DFT results

Within r2SCAN, tetragonal RuScZn2 in I4/mmm, tetragonal is found to have a room-temperature resistivity of 15.3 micro-ohm cm. cubic Cd2Zn in Fm-3m, cubic was studied in r2SCAN, where its room-temperature resistivity equals 5.9 micro-ohm cm. Within r2SCAN, MgLaNiSi2 in I-4m2 (on the lattice of MgLaPdSi2) is found to have a room-temperature resistivity of 23.0 micro-ohm cm. Within PBEsol, tetragonal Pt2RhZn3 in P4/mmm, tetragonal is found to have a room-temperature resistivity of 4.6 micro-ohm cm. Within r2SCAN, rhombohedral CuMgSrZn in R3m, rhombohedral is found to have a room-temperature resistivity of 13.5 micro-ohm cm. Within PBEsol, φ-AgIn2 in I4/mcm is found to have a room-temperature resistivity of 9.9 micro-ohm cm. trigonal MgScZr in P3m1, trigonal was studied in PBEsol, where its room-temperature resistivity equals 79.8 micro-ohm cm. Within r2SCAN, cubic CoMgSb in F-43m, cubic is found to have a room-temperature resistivity of 14.1 micro-ohm cm.